Calculated properties

crystal & symmetry & system & functional & calculated energy band gap [eV] & measured \\
\hline
GeSi$_8$C & R3m & - & HSE06 & 0.0 & - \\
HgAs$_2$ & P-3m1 & - & sX-LDA & 0.0 & - \\
CaPtSi & P213 & (001) surface, 9.5 Å film & HSEsol & 0.0 & - \\
Cd$_2$HgSSe$_2$(100) surface & I-4m2 & 8.5 Å slab & HSE06 & 1.8 & - \\
TaNi4P2 & P42/mnm & (001) surface, 7.0 Å film & HSE06 & 0.0 & - \\
SnAt$_2$ & P6$_3$mc & two-dimensional structure, 3-layer & N12-SX & 1.8 & - \\
Cs2Pd3S4 & Fmmm & - & GGA-PBEsol & 1.3 & - \\
NbW4Mo & Cmm2 & (100) surface, 9.5 Å film & HISS & 0.0 & - \\
Rb4IBr3F4 & Amm2 & - & HSEsol & 3.2 & - \\
ZrSn$_3$Se$_8$ & P2/m & - & HSE06+D3(BJ) & 0.7 & - \\
HgPF6Br & P1 & sheet, 1 layer & HSE12+SOC & 4.2 & - \\
Hf5Ru4Ni & P4/mmm & (101) surface, 12.5 Å film & WC & 0.0 & - \\
Ba$_2$LaRh(101) surface & P4/nmm & 8.0 Å slab & HSE06 & 0.0 & - \\
BaSrH$_2$Br$_4$ & Pm & - & GGA-PBEsol & 4.6 & - \\
CaPt$_3$P(100) surface & I4mm & 6.0 Å slab & HSEsol+SOC & 0.0 & bulk CaPt3P (antiperovskite-based tetragonal, P4/nmm): band gap = 0 eV (a metal, no gap) \\
V & Im-3m & (11-20) surface, 10.7 Å film & HSE06 & 0.0 & bulk V (Im-3m): band gap = 0 eV (a metal, no gap) \\
Rh$_8$Pt & - & (110)-oriented film, roughly 11 Å in thickness, a {100} face of the cubic parent, outermost rhodium substituted with iridium & HSE06 & 0.0 & - \\
Au$_4$Pd$_3$ & Immm & - & v2-sregTM & 0.0 & - \\
CaZrP$_2$ & - & (11-20)-oriented film, approximately 9 Å thick, indexed in the ordered unit cell, with Mg on the outermost Ca sites & HSE12s+SOC & 0.2 & - \\
HfZr5FeAs2 & Amm2 & - & GGA-PBEsol & 0.0 & - \\
WRh3 & Pmmn & (001) surface, 4.7 Å film & HSEsol & 0.0 & - \\
WTiO$_4$ & - & (110)-oriented film, approximately 7 Å in thickness, {100}-oriented in the parent tetragonal frame, selenium in place of the outermost oxygen & HSE06 & 0.6 & - \\
MgIn$_2$(010) surface & Cm & 8.4 Å slab & WC & 0.0 & - \\
MoPt$_2$Si$_2$Ge & - & (010)-oriented film, approximately 9 Å thick, indexed in the ordered unit cell, with Ni on the outermost Si sites & HSE06 & 0.0 & - \\
Y$_3$PTe$_2$(10-10) surface & P-3m1 & 10.7 Å slab & GGA-PBEsol & 0.0 & - \\
TiHfTaSe$_6$ & Cm & - & HSE06+D3(BJ) & 0.0 & - \\
Al$_4$Te$_3$S$_3$ & Cm & - & evGW0@r²SCAN & 3.9 & - \\
RuZn$_3$ & - & (100)-oriented film, ~7 Å thick & HSE06 & 0.0 & - \\
Y4N2S2Se & C2/m & (010) surface, 3.8 Å film & HSE06 & 3.2 & - \\
CrPS$_3$Te & C2/m & - & rVV10 & 0.2 & - \\
RbScHgBr$_6$(11-20) surface & P312 & 3.5 Å slab & HSE06 & 4.3 & - \\
MgIn$_3$Sn$_2$ & Cmmm & - & GGA-PBEsol & 0.0 & - \\